formula  symmetry  system  functional  remark  result
CdAl4Se7  C2/c  -  SevenNet-0+D3(BJ) (machine-learned potential)  -  VRH shear modulus G 15.83 GPa; Young's modulus (Voigt–Reuss–Hill average) 41.91 GPa; Hill-averaged Poisson ratio 0.324; longitudinal acoustic velocity (polycrystalline average) 3.803 km/s; v_t (polycrystal) 1.942 km/s; Debye temperature (elastic) 220.1 K
In4Ga2Se5S  P3m1  -  PET-MAD-S 1.6+D3(BJ) (machine-learned potential)  -  VRH shear modulus G 17.25 GPa; Young's modulus (Voigt–Reuss–Hill average) 43.70 GPa; c11 78.80 GPa; c12 24.17 GPa; c13 12.56 GPa; c33 41.68 GPa
VRu₈  I4/mmm, No. 139  -  PET-OMat-S (machine-learned potential)  -  VRH shear modulus G 137.1 GPa; Young's modulus (Voigt–Reuss–Hill average) 353.3 GPa; c11 493.8 GPa; c12 120.1 GPa; c13 220.2 GPa; c33 394.9 GPa
YInS₂  R3̄m, No. 166  -  DFT-PBEsol  -  VRH shear modulus G 27.47 GPa; Young's modulus (Voigt–Reuss–Hill average) 69.23 GPa; c11 85.80 GPa; c12 23.06 GPa; c13 30.86 GPa
SrBiFeSnO₆  R3, No. 146  -  DFT-PBEsol  not the ground state  VRH shear modulus G 59.06 GPa; Young's modulus (Voigt–Reuss–Hill average) 154.9 GPa; c11 241.7 GPa; c12 131.0 GPa; c13 79.19 GPa; c33 191.2 GPa
B₂Al₄As₅P  P3m1, No. 156  -  SevenNet-l3i5 (machine-learned potential)  -  VRH shear modulus G 31.60 GPa; Young's modulus (Voigt–Reuss–Hill average) 83.18 GPa; c11 112.0 GPa; c12 56.04 GPa; c13 45.32 GPa; c33 168.5 GPa
VCo₃B₂  P6/mmm, No. 191  -  PET-OMat-S (machine-learned potential)  -  VRH shear modulus G 108.5 GPa; Young's modulus (Voigt–Reuss–Hill average) 281.9 GPa; c11 357.8 GPa; c12 122.0 GPa; c13 210.7 GPa; c33 307.5 GPa
Ti₂MoPd  P4/mmm, No. 123  -  EAM (force field)  -  VRH shear modulus G 56.42 GPa; Young's modulus (Voigt–Reuss–Hill average) 151.2 GPa; c11 209.0 GPa; c12 130.8 GPa; c13 141.5 GPa; c33 177.2 GPa
FePd₄Ni₄  I4/mmm, No. 139  -  PET-OMat-S (machine-learned potential)  -  VRH shear modulus G 64.73 GPa; Young's modulus (Voigt–Reuss–Hill average) 167.8 GPa; c11 223.0 GPa; c12 60.31 GPa; c13 120.1 GPa; c33 194.9 GPa
NaBiTi₂O₆  C2/c, No. 15  -  MACE-MPA-0 (machine-learned potential)  -  VRH shear modulus G 20.72 GPa; Young's modulus (Voigt–Reuss–Hill average) 54.73 GPa; Hill-averaged Poisson ratio 0.321; longitudinal acoustic velocity (polycrystalline average) 4.252 km/s; v_t (polycrystal) 2.183 km/s; Debye temperature (elastic) 287.8 K
TiV₅C₄  P4/m, No. 83  -  SevenNet-l3i5 (machine-learned potential)  -  VRH shear modulus G 44.33 GPa; Young's modulus (Voigt–Reuss–Hill average) 124.2 GPa; c11 301.7 GPa; c12 203.7 GPa; c13 124.6 GPa; c33 362.1 GPa
NbRu₂In  Fm3̄m, No. 225  -  PET-OMat-S (machine-learned potential)  -  VRH shear modulus G 95.50 GPa; Young's modulus (Voigt–Reuss–Hill average) 248.1 GPa; c11 322.1 GPa; c12 147.5 GPa; c44 101.4 GPa; Hill-averaged Poisson ratio 0.299
full-Heusler TiFe2Ge  Fm-3m  -  DFT (LDA)  -  VRH shear modulus G 141.1 GPa; Young's modulus (Voigt–Reuss–Hill average) 356.7 GPa; c11 440.9 GPa; c12 157.2 GPa; c44 140.7 GPa; Hill-averaged Poisson ratio 0.264
ZrTiCu  P4/nmm, No. 129  -  SevenNet-l3i5 (machine-learned potential)  -  VRH shear modulus G 33.45 GPa; Young's modulus (Voigt–Reuss–Hill average) 91.25 GPa; c11 153.8 GPa; c12 87.04 GPa; c13 101.2 GPa; c33 123.8 GPa
CdPo  F-43m  -  DFT-HSE06  -  VRH shear modulus G 11.98 GPa; Young's modulus (Voigt–Reuss–Hill average) 32.20 GPa; c11 44.18 GPa; c12 29.44 GPa; c44 16.59 GPa; Hill-averaged Poisson ratio 0.344
ZnSnGePAs  P1, No. 1  -  DFT-r2SCAN  -  VRH shear modulus G 40.74 GPa; Young's modulus (Voigt–Reuss–Hill average) 100.8 GPa; Hill-averaged Poisson ratio 0.237; longitudinal acoustic velocity (polycrystalline average) 4.645 km/s; v_t (polycrystal) 2.726 km/s
MnPt₄Li₃  Pmmm, No. 47  -  MACE-MPA-0 (machine-learned potential)  -  VRH shear modulus G 47.61 GPa; Young's modulus (Voigt–Reuss–Hill average) 124.1 GPa; Hill-averaged Poisson ratio 0.303; longitudinal acoustic velocity (polycrystalline average) 3.632 km/s; v_t (polycrystal) 1.931 km/s; Debye temperature (elastic) 267.1 K
C16H4F6P2O2  P-1  -  rVV10  -  VRH shear modulus G 6.25 GPa; Young's modulus (Voigt–Reuss–Hill average) 16.64 GPa; Hill-averaged Poisson ratio 0.331
Mg₂IrO₄  P2/m, No. 10  -  DFT-PBEsol  doubtful  VRH shear modulus G 69.89 GPa; Young's modulus (Voigt–Reuss–Hill average) 179.0 GPa; Hill-averaged Poisson ratio 0.281; longitudinal acoustic velocity (polycrystalline average) 5.774 km/s; v_t (polycrystal) 3.188 km/s; Debye temperature (elastic) 482.8 K
CuFe₄AlTe₈  P4̄2m, No. 111  -  PET-OMat-S (machine-learned potential)  not the ground state  VRH shear modulus G 6.64 GPa; Young's modulus (Voigt–Reuss–Hill average) 18.25 GPa; c11 30.45 GPa; c12 21.54 GPa; c13 20.61 GPa; c33 30.11 GPa
KCrOsO₆  P312, No. 149  -  PET-OMat-S (machine-learned potential)  -  VRH shear modulus G 23.15 GPa; Young's modulus (Voigt–Reuss–Hill average) 60.21 GPa; c11 141.5 GPa; c12 75.22 GPa; c13 11.83 GPa; c33 53.92 GPa
CaAg₂SnS₄  I222, No. 23  -  PET-OMAD-S (machine-learned potential)  doubtful: it relaxed to a cell whose proportions differ from the given one's by over 8%  VRH shear modulus G 7.46 GPa; Young's modulus (Voigt–Reuss–Hill average) 21.00 GPa; Hill-averaged Poisson ratio 0.407; longitudinal acoustic velocity (polycrystalline average) 3.200 km/s; v_t (polycrystal) 1.266 km/s; Debye temperature (elastic) 151.5 K
Ba₂CaS₃  P3̄m1, No. 164  -  SevenNet-0+D3(BJ) (machine-learned potential)  -  VRH shear modulus G 25.44 GPa; Young's modulus (Voigt–Reuss–Hill average) 65.53 GPa; c11 81.92 GPa; c12 33.20 GPa; c13 39.31 GPa; c33 75.48 GPa
Cs₂CeBr₆  P3̄m1, No. 164  lattice fixed to that of Cs₂CeCl₆  SG4  -  VRH shear modulus G 9.56 GPa; Young's modulus (Voigt–Reuss–Hill average) 24.97 GPa; c11 37.48 GPa; c12 15.78 GPa; c13 13.09 GPa
Cd3SbI3  Pm  -  DFT-PBEsol  -  VRH shear modulus G 5.10 GPa; Young's modulus (Voigt–Reuss–Hill average) 13.48 GPa; Hill-averaged Poisson ratio 0.321; longitudinal acoustic velocity (polycrystalline average) 1.974 km/s; v_t (polycrystal) 1.014 km/s
Ba2SbBr  R-3m  on the lattice of Ba2BiBr  DFT-PBEsol  -  VRH shear modulus G 12.03 GPa; Young's modulus (Voigt–Reuss–Hill average) 30.22 GPa; c11 42.94 GPa; c12 14.56 GPa; c13 14.88 GPa
Hg₅Se₄Te  R3m, No. 160  -  Stillinger-Weber (force field)  -  VRH shear modulus G 17.07 GPa; Young's modulus (Voigt–Reuss–Hill average) 45.85 GPa; c11 72.19 GPa; c12 37.06 GPa; c13 35.27 GPa; c33 78.01 GPa
Cu₂AuIn  P4/mmm, No. 123  -  PET-OMat-S (machine-learned potential)  -  VRH shear modulus G 29.63 GPa; Young's modulus (Voigt–Reuss–Hill average) 81.47 GPa; c11 148.4 GPa; c12 86.46 GPa; c13 99.32 GPa; c33 115.7 GPa
Mg2ZnSb2  P3m1  -  PET-MAD-S 1.6 (machine-learned potential)  -  VRH shear modulus G 20.19 GPa; Young's modulus (Voigt–Reuss–Hill average) 52.97 GPa; c11 86.53 GPa; c12 38.09 GPa; c13 24.27 GPa; c33 78.72 GPa
LiCa2AlSe4  I-4  -  PET-MAD-S 1.6 (machine-learned potential)  -  VRH shear modulus G 9.97 GPa; Young's modulus (Voigt–Reuss–Hill average) 27.30 GPa; c11 50.68 GPa; c12 32.71 GPa; c13 31.07 GPa; c33 34.34 GPa
Cd₂SeO  P4̄m2, No. 115  -  DFT-r2SCAN  -  VRH shear modulus G 15.85 GPa; Young's modulus (Voigt–Reuss–Hill average) 44.29 GPa; c11 113.6 GPa; c12 74.94 GPa; c13 62.08 GPa
Sc₂In₂GaN₅  R3̄m, No. 166  -  DFT-PBEsol  -  VRH shear modulus G 100.1 GPa; Young's modulus (Voigt–Reuss–Hill average) 257.5 GPa; c11 373.2 GPa; c12 134.9 GPa; c13 102.0 GPa